First-principles data

compound; symmetry; method; remark; E_form [eV/atom]
cubic PtScLiSi; F-43m; DFT (PBEsol); -; -0.96
orthorhombic GaBaSi; Pmmm; DFT (PBEsol); -; -0.51
monoclinic InSc2Ag3Se6; C2/m; r2SCAN meta-GGA; -; -0.95
cubic Ag4AlCa; F-43m; DFT (PBEsol); -; -0.14
EuGe2; I4/mmm; r2SCAN meta-GGA; -; -0.33
orthorhombic Zr2Sc2SiGe3As4; Fmm2; r2SCAN meta-GGA; -; -0.73
BaHgPH; P4/nmm; DFT (PBEsol); -; -0.49
tetragonal BiSc4Sb3Te4; I4mm; optB88-vdW; doubtful: it includes the strain energy of another functional's geometry; -0.82
rhombohedral Cd3ZnSeTe3; R3m; DFT (PBEsol); -; -0.39
tetragonal Ga2TiMg; P4/mmm; MS-B86bl; -; -0.35
monoclinic TiPbK2Te4; P2/m; r2SCAN meta-GGA; -; -0.90
monoclinic Zn3Cd2SSe4; Cm; r2SCAN meta-GGA; -; -0.82
Nb2TaRh; P4/mmm; r2SCAN meta-GGA; -; -0.24
hexagonal WNbTiN3; P-6; MACE-MPA-0 (machine-learned potential); -; -0.92
tetragonal CuNiTiSi2; I-4m2; BLYP; -; -0.31
orthorhombic ZnCuHf; Immm; HSE06 hybrid DFT; doubtful: it includes the strain energy of another functional's geometry; -0.11
orthorhombic TaW2Si6; Fmmm; DFT (PBEsol); -; -0.47
orthorhombic Co2Ru2YLaB4; C222; optPBE-vdW; -; -0.50
hexagonal CuCaSb; P63/mmc; r2SCAN meta-GGA; -; -0.79
monoclinic CdAg2GeSe2S2; C2; PET-MAD-S 1.6+D3(BJ) (machine-learned potential); -; -0.42
YBiO2F2; P-4m2; TM; -; -2.92
Mo3S3SeTe2; Cm; HSE06+D3(BJ); doubtful: it includes the strain energy of another functional's geometry; -0.73
Ga2Al3PSb4; R3m; r2SCAN+D3(BJ)+SOC; -; -0.27
trigonal Nb4Ba5O15; P-3m1; DFT (PBEsol); -; -3.02